Calculations on Rb4PdPtC4 (C2/m) with DFT-PBE yield a formation energy of -0.07 eV/atom.